* stannum indium sulfide [R3m, rhombohedral], Cu interstitial: r2SCAN+rVV10 volume that one added Cu atom takes up 7.9 Å³, change of the cell's net moment with one Cu atom added 0.00 μB
* ordered In2Se2.5S0.5 [Imm2, orthorhombic], Cu interstitial: r2SCAN+rVV10 volume that one added Cu atom takes up 2.8 Å³, change of the cell's net moment with one Cu atom added 0.00 μB
* Li2PoO4 [P4_122, tetragonal], Cu interstitial: r²SCAN volume that one added Cu atom takes up 15.8 Å³, change of the cell's net moment with one Cu atom added 0.99 μB
* Cd14GeSe16 [I-42m, tetragonal], Cu interstitial: r2SCAN+rVV10 volume that one added Cu atom takes up 14.6 Å³, change of the cell's net moment with one Cu atom added 0.93 μB
* In2AlN3 [Cmc2_1, orthorhombic], Cu interstitial: r²SCAN volume that one added Cu atom takes up 13.6 Å³, change of the cell's net moment with one Cu atom added 0.00 μB